According to RPBE//rev-vdW-DF2, loss of one F atom from adsorbed AlClF₂ to the surface, forming AlClF* and F*, on Al-terminated NiAl(100) has a reaction barrier measured from the adsorbed reactant of 0.34 eV and a transition-state energy relative to the gas-phase reactant of -1.70 eV.

At the rev-vdW-DF2 level, the reaction N(CH3)2* → CH3NCH2* + H* on Si-terminated Mo3Si(110) precovered with 11.8 O per nm² (1.35 nm² cell) (remark: this method missed its lab check on clean surfaces' barriers; the surface itself rearranges; the layer has a lower arrangement that the search missed) shows a reaction barrier measured from the adsorbed reactant of 1.05 eV.